| Compound | Case | Theory | Remark | Result |
|---|---|---|---|---|
| reaction Ru(EtCp)(dmpd)* → Ru(CH3C(CH)CHC(CH2)CH3)(EtCp)* + H* on Ru(10-15) precovered with 1.2 (EtCp) per nm² | 1.69 nm² cell, dmpd: 2,4-dimethylpentadienyl | optB88-vdW//rev-vdW-DF2 | the same calculation in rev-vdW-DF2 missed its lab check on clean surfaces' barriers | activation barrier relative to the adsorbed reactant 0.38 eV; transition-state energy relative to the gas-phase reactant -3.49 eV; transition-state destabilization relative to the clean surface, both energies referenced to the gas (positive = less stable) 0.31 eV |
| surface step Mo(C₆H₆)₂* → Mo(cyclo[CCHCHCHCHCH])(C₆H₆)* + H* on an Mo(321) surface pre-dosed with 1.2 C₆H₆ per nm² | supercell area of 1.67 nm² | rev-vdW-DF2 | this method missed its lab check on clean surfaces' barriers; an adsorbate's ring lies on the surface, and has nearly left its metal; DFT didn't follow the whole path | activation barrier relative to the adsorbed reactant 0.36 eV |
| the reaction Ir(EtCp)(cod)* → Ir(cyclo[C(CHCH3)CHCHCHCH])(cod)* + H* on Ir(211) precovered with 7.7 O per nm² | 1.82 nm² cell, cod: 1,5-cyclooctadiene | rev-vdW-DF2 | this method missed its lab check on clean surfaces' barriers | activation barrier relative to the adsorbed reactant 1.27 eV |
| Al(CH₂CHCH₂)(C₂H₅)* dissociation to Al(C₂H₅)* + CH₂CHCH₂* on NiAl(100)-Al | - | r2SCAN+rVV10//rev-vdW-DF2 | the same calculation in rev-vdW-DF2 missed its lab check | activation barrier relative to the adsorbed reactant 0.28 eV |
| the reaction Al(CH3)Cl2* → Al(CH3)Cl* + Cl* on Rh(100) | - | RPBE//rev-vdW-DF2 | - | activation barrier relative to the adsorbed reactant 0.13 eV; transition-state energy relative to the gas-phase reactant -0.96 eV |
| RuF₅* → RuF₄* + F* on H-precovered, Al-terminated RuAl(100) (14.9 H/nm²) | supercell area of 1.07 nm² | rev-vdW-DF2 | this method missed its lab check on clean surfaces' barriers; the layer rearranges into a higher form than its reference, and a lower one may exist | activation barrier relative to the adsorbed reactant 0.69 eV |